Computed values

The (0 1 0) surface of YNiAl3 [Pnma, no. 62] (film thickness 6.0 Å) was studied in r²SCAN, where its calculated band gap equals 0.00 eV.

Within HISS, the (0 1 0) surface of LaO2 [Amm2, no. 38] (film thickness 3.7 Å) is found to have a calculated band gap of 4.44 eV.

LiAgCuTaTe4 [P222, no. 16] was studied in HSE, where its calculated band gap equals 1.70 eV.

The (1 1 0) surface of HfPdCuIn [F-43m, no. 216] (film thickness 13.6 Å) was studied in HSE, where its calculated band gap equals 0.00 eV.